Simulation summary

crystal; space group; system; method; result
AgAlTe2; I-42d; -1.5% biaxial strain in the (100) plane; r2SCAN-L; electron effective mass 0.15 m_e
Ru6Pt6CuNi3; Fmm2; on the lattice of Ru6Co6CuNi3; r2SCAN meta-GGA; N(E) within ~0.4 eV of EF 1.069 states/eV per atom